## Mo(Al) Σ3 (111)/[1$\bar{1}$0] symmetric tilt grain boundary, bcc Mo host with Al at the boundary, one solute atom per 0.69 nm²
PBEsol results
remark: only its sign in r2SCAN was checked against measurements
Rice-Wang change in work of separation per solute atom, solute at its most stable site on either fracture surface (negative if embrittling): -0.55 eV